Simulation summary

Si(OH)₂F–OSi(OH)₃ + H2O (aqueous Si–O cleavage assisted by H₂SO₄, SiO₂ cluster model), associative mechanism, 3 additional explicit waters, preformed etchant complex at 1 mol/L by ωB97M-V/SMD//B3LYP-D4 (remark: this method missed its lab check) → Eel(INT3, adduct) − Eel(separated reactants) -28.2 kJ/mol, ΔE_elec of TS4 (Si–O cleavage) vs. separated reactants -18.2 kJ/mol, electronic energy of the exit-channel complex relative to the separated-reactant asymptote -37.2 kJ/mol
amorphous SiO₂ with a surface Si-CH₃ density of 4.1 nm⁻², etch step (*O)3Si(CH3) + HF(g) → (*O)2SiF(CH3) + *OH (HF breaking the Si-O back bond), Si site with initial Si-O bond lengths of 1.62, 1.64 and 1.67 Å and Si-C of 1.85 Å, cleavage of the 1.62 Å bond, 1.45 nm² surface cell by HSE06-D3(BJ)//r²SCAN+rVV10 (remark: not checked against measurements; one patch of a glass that a learned potential made; one site of one small amorphous model) → pre-reaction adsorption energy (negative = favorable) -0.38 eV, relative energy of the product at the best site found (separated reactants as zero) -2.07 eV